First-principles data

1. rhombohedral F4La2Se (R-3m): r2SCAN+rVV10 crystallographic density Dx 6.18 g/cc, energy above the lowest-energy combination of other phases -18 meV atom⁻¹, atomisation energy per atom 6.17 eV per atom
2. cubic PtYb2 (Pa-3): DFT (PBE) crystallographic density Dx 10.55 g/cc, energy above the lowest-energy combination of other phases 103 meV atom⁻¹, atomisation energy per atom 3.76 eV per atom, density of states at the Fermi level 1.80 per eV per atom
3. triclinic BaMg3N4Si (P-1): DFT (r2SCAN) crystallographic density Dx 4.05 g/cc, energy above the lowest-energy combination of other phases 61 meV atom⁻¹, atomisation energy per atom 4.52 eV per atom
4. cubic BiF6NaTl2 (Fm-3m): DFT (r2SCAN) crystallographic density Dx 6.99 g/cc, energy above the lowest-energy combination of other phases 38 meV atom⁻¹, atomisation energy per atom 3.65 eV per atom
5. monoclinic AgTe3 (P2_1/c): DFT (r2SCAN) crystallographic density Dx 5.99 g/cc, energy above the lowest-energy combination of other phases 81 meV atom⁻¹, atomisation energy per atom 2.37 eV per atom
6. orthorhombic K2N2Ti (Ibam), spin-restricted: r2SCAN+rVV10 crystallographic density Dx 2.82 g/cc, atomisation energy per atom 4.17 eV per atom
7. LuNiP (P63/mmc): DFT (r2SCAN) crystallographic density Dx 9.23 g/cc, energy above the lowest-energy combination of other phases -71 meV atom⁻¹, atomisation energy per atom 5.41 eV per atom, density of states at the Fermi level 0.38 per eV per atom
8. orthorhombic CoLi2O4Rh (Imma): r2SCAN+U crystallographic density Dx 5.68 g/cc, energy above the lowest-energy combination of other phases 12 meV atom⁻¹